Computed values

crystal; space group; case; theory; result
Ca10(O2)(PO4)6; P-3; neutral O vacancy, site 2c at 0 0 0.11, O-rich; r²SCAN; "E_f (unrelaxed) 1.93 eV; change in total magnetic moment 0.0 Bohr magnetons"
Eu2In; Pnma; (100) surface, ending in Eu over Eu; r²SCAN; surface energy per unit area 0.70 J/m²
Y3Co11B4; P6/mmm, no. 191; (10-11) facet, terminated by YCo2B2 over Co and, on the other side, terminated by Co over YCo3B; r²SCAN; "mean surface energy γ 2.41 J/m²; half the trace of the mean surface stress tensor (tensile positive) 1.5 N/m"
Fe8Al2Si; C2/m, no. 12; (010) facet, terminated by Fe8Al2Si over Fe8Al2Si; r²SCAN; electron work function 4.70 eV
diamond cubic Si; Fd-3m; Sb on Si's site next to interstitial H; HSE06; "(2+/0) level relative to the valence band maximum 0.06 eV; (2+/0) level's depth below the conduction band minimum 1.09 eV"
SrV3O7; Pmmn, no. 59; (001) facet, terminated by Sr over 2 O, O and 2 V, from the bulk band edges; HSE06; EA 0.47 eV
Mg2Rh5GaB2; P4/mbm; neutral Mg vacancy, Mg-rich; r²SCAN; formation enthalpy 2.94 eV
corundum-type indium oxide; R-3c, no. 167; O_i; r2SCAN with HSE06 band edges; "(2+/1+) level relative to the valence band maximum 0.46 eV; (2+/1+) level's depth below the conduction band minimum 2.28 eV; (1+/0) level relative to the valence band maximum 1.06 eV; (1+/0) level's depth below the conduction band minimum 1.68 eV"
ZrxTi1−xSi (x = 0.25); Pnma, no. 62; random-alloy phase; r²SCAN; "average Zr–Si bond length 2.71 Å; average Ti–Si bond length 2.65 Å"
Ti3SiN4; Pm-3m, no. 221; (111) facet, terminated by 4 N over Ti3Si and, on the other side, terminated by Ti3Si over 4 N; r²SCAN; half the trace of the mean surface stress tensor (tensile positive) 0.3 N/m
Hf2Zn; I4/mmm, no. 139; (101) facet, terminated by half a layer of Zn over Hf; r²SCAN; Zn surface-atom displacement along the outward normal, referenced to the slab center -0.09 Å
Cu2CdGeTe2Se2; C2, no. 5; (001) facet, terminated by half a layer of Cd over Te, from the bulk band edges; r2SCAN+rVV10; IP 4.79 eV
TiO(SO4)·H2O; P212121; (101) surface, ending in half a plane of O over 2 O and O, from the bulk band edges; HSE06; EA 4.83 eV
(LaxGd1−x)2O3 (x = 0.625); Ia-3, no. 206; random-alloy phase; r²SCAN; volume per atom 17.4 Å³ per atom
aluminum nitride; -; v_Al–v_N; HSE06; "(3+/2+) level relative to the valence band maximum 0.39 eV; (3+/2+) level's depth below the conduction band minimum 5.21 eV; (2+/1+) level relative to the valence band maximum 1.19 eV; (2+/1+) level's depth below the conduction band minimum 4.41 eV; (1+/0) level relative to the valence band maximum 1.70 eV; (1+/0) level's depth below the conduction band minimum 3.90 eV"
CaV2O6; C2/m; interstitial V; r2SCAN with HSE06 band edges; no. of unpaired electrons for defect charge -1 4